Computed values

Calculations on a (010) film of Ti-Ta-Co compound Ti5TaCo6 (thickness ≈ 12 Å, indexed as {110} in the underlying cubic cell) with DFT-PBEsol yield a net spin moment of 0.20 μ_B/atom.
Calculations on Sb_As in BaScAs (barium scandium arsenide) (space group No. 129) (1-in-8 replacement) with DFT-PBEsol yield an average DOS within approximately ±0.4 eV of the Fermi level of 1.095 states/eV per atom.
Calculations on ScGa2F9 (scandium gallium fluoride) (space group No. 164) with DFT-r2SCAN yield a CBM effective mass of 0.59 m₀.
Calculations on Al_Ni in Co-Ni-Ag compound Co2NiAg (space group No. 123) (1-in-8 replacement) with vdW-DF2 yield an average DOS within approximately ±0.4 eV of the Fermi level of 1.305 states/eV per atom, a DOS spin polarization near EF of -72.03 %, a M_tot per cell of 28.8 Bohr magnetons and a maximum local spin moment of 1.686 Bohr magnetons.